FeCl2 [P42/mnm], (100) surface, 11.9 Å film by PBE (remark: not the ground state; doubtful) -> density of states within about 0.2 eV of the Fermi level 0.894 states/eV per atom
chromium arsenide, (010) thin film, about 7 Å thick, with Sb for the outermost As by r²SCAN -> density of states within about 0.2 eV of the Fermi level 0.489 states/eV per atom, spin polarisation near the Fermi level 14.48 %, largest spin moment on one atom 3.497 μB
cubic MoCoSi (molybdenum cobalt silicide) [F-43m], (110) facet, 9.7 Å film by PBEsol (remark: doubtful) -> density of states within about 0.2 eV of the Fermi level 0.596 states/eV per atom
intermetallic Li2AgCd, (110) thin film, about 9 Å thick, with Cu for the outermost Ag by vdW-DF-C09 -> density of states within about 0.2 eV of the Fermi level 0.525 states/eV per atom
monoclinic TiMoTe4 (titanium molybdenum telluride) [C2/m], nanosheet, 2 layers by rev-vdW-DF2 -> density of states within about 0.2 eV of the Fermi level 0.702 states/eV per atom
hexagonal intermetallic AuAg [P-6m2] by PBE (remark: doubtful) -> density of states within about 0.2 eV of the Fermi level 0.289 states/eV per atom
orthorhombic CoNiGe2 (cobalt nickel germanide) [Pmn2_1], (010) facet, 21.3 Å film by PBE -> density of states within about 0.2 eV of the Fermi level 0.618 states/eV per atom
TiGePTe2 [R3m], sheet, 2 layers by r²SCAN+D3(BJ)-ATM -> density of states within about 0.2 eV of the Fermi level 0.386 states/eV per atom
monoclinic HfNbSe4 (hafnium niobium selenide) [P2/m], nanosheet, 1 layer by optB86b-vdW -> density of states within about 0.2 eV of the Fermi level 0.439 states/eV per atom
FeSi-type RhSn(001), 5.1 Å film by PBE -> density of states within about 0.2 eV of the Fermi level 0.488 states/eV per atom
intermetallic PdAuSn2, (10-10) thin film, about 15 Å thick by PBE -> density of states within about 0.2 eV of the Fermi level 0.453 states/eV per atom
monoclinic TaSSe [P2_1/m] by PBE+D3(BJ) -> density of states within about 0.2 eV of the Fermi level 0.471 states/eV per atom
L12-ordered Au3Ag(111), 9.4 Å film by optB86b-vdW (remark: doubtful) -> density of states within about 0.2 eV of the Fermi level 0.263 states/eV per atom
tetragonal intermetallic VCoCu [I4mm] by LDA (remark: doubtful) -> density of states within about 0.2 eV of the Fermi level 1.158 states/eV per atom
Cr2VAs2I2 [C2/m], (001) surface, 18.4 Å film by PBEsol -> density of states within about 0.2 eV of the Fermi level 0.438 states/eV per atom, spin polarisation near the Fermi level 50.98 %, largest spin moment on one atom 2.949 μB
hexagonal intermetallic La3Sc(0001) [P6_3/mmc], 5.7 Å film by LDA -> density of states within about 0.2 eV of the Fermi level 1.722 states/eV per atom